r²SCAN+rVV10 gives Pb3Se2I2 [C2/m] a 6s orbital population per Pb atom (occupied states) of 2.0, a normalized first moment of the occupied Pb 6s projected density of states about the VBM of -7.30 eV, a 6p orbital population per Pb atom (occupied states) of 1.6, a 4p orbital population per Se atom (occupied states) of 4.6, a normalized first moment of the occupied Se 4p projected density of states about the VBM of -1.99 eV and a 5p orbital population per I atom (occupied states) of 5.3.
r2SCAN meta-GGA predicts that LaPtIn2 [Cmcm] has a DOS(EF) (with SOC) of 0.65 per eV per atom.